DFT results

crystal  system  theory  remark  result
amorphous InGaZnO_x (In/Ga/Zn molar ratio 3/2/1)  O atom (bonded to 3 In and 1 Ga; 3.96 Å from the defect) at an O vacancy (charge 0; the missing O was bonded to 3 In; nearest metals In at 1.9 Å, In at 1.9 Å, In at 2.5 Å, In at 3.0 Å and Ga at 3.4 Å)  LAK on r2SCAN geometries  such values missed their lab check; a learned potential made the glass  quadrupole coupling C_Q of ¹⁷O 3.05 MHz
amorphous In-Zn oxide (In:Zn = 1:2)  O atom (bonded to 2 In and 1 Zn; 2.97 Å from the defect) at an O vacancy (charge +2; the missing O was bonded to 1 In and 3 Zn; nearest metals Zn at 2.5 Å, In at 2.8 Å, Zn at 2.9 Å, Zn at 3.0 Å and Zn at 3.1 Å)  r²SCAN  such values missed their lab check; a learned potential made the glass  quadrupole coupling C_Q of ¹⁷O 3.84 MHz; field-gradient asymmetry η 0.59